DFT-PBEsol gives cubic BiLi3 an electron band mass of 0.35 m_e.
rigid-ion Morse (force field) predicts that SnMg2GeO6 (space group R3, no. 146) (+1% isotropic strain within the (0001) plane) has a ΔE vs. the undeformed cell of 2.614 meV per atom and a mean biaxial stress (tension positive) of 3.869 GPa.
DFT-PBEsol gives TaNbP2 (space group Pmm2) (+0.8% uniaxial strain along [010]) a near-Fermi-level density of states (DOS, window half-width ≈ 0.2 eV) of 0.184 states/eV per atom.
DFT-PBE predicts that a sheet of TiSnSe4 (+1.5% biaxial strain in its plane) has a ΔE vs. the undeformed cell of 3.807 meV per atom and a mean normal membrane stress (tension positive) of 1.010 N/m.
DFT-PBEsol predicts that BiAlO3 (space group R3m) (+1.5% biaxial strain in the (0001) plane) has a calculated minimum direct band gap of 2.912 eV.
MACE-MPA-0 (machine-learned potential) gives TiSiO4 (space group C2) (+3% uniaxial strain along [001]) a volume per atom of 19.0 Å3/atom.
DFT-PBE gives CoMn3Si4 (space group R3, no. 146) (-1% uniaxial strain parallel to [0001]) a near-Fermi-level density of states (DOS, window half-width ≈ 0.2 eV) of 0.628 states/eV per atom, an electron spin polarization in an energy window around EF of -23.14 %, a maximum spin magnetic moment on a single atom of 0.668 μ_B, a ΔE vs. the undeformed cell of 1.203 meV per atom and a uniaxial stress σ (positive in tension) of -3.405 GPa.
SevenNet-0 (machine-learned potential) gives Ga2PAs (space group Ima2, no. 46) an energy relative to the P-4m2 ordering of 2.086 meV per atom.
rev-vdW-DF2 gives ReCl6 (space group R-3, no. 148) (at 4 gigapascals) a net magnetization of 0.12 μB per atom.
DFT (r2SCAN) gives Fe3PtCo3W (space group P-4m2, no. 115) a net magnetization of 1.29 μB per atom.
SevenNet-0 (machine-learned potential) predicts that full-Heusler Co2FeGe has a volume per atom of 11.8 Å3/atom.
hybrid DFT (HSE06) predicts that Al3Y2BN6 (space group P3m1, no. 156) has a calculated minimum direct band gap of 2.928 eV.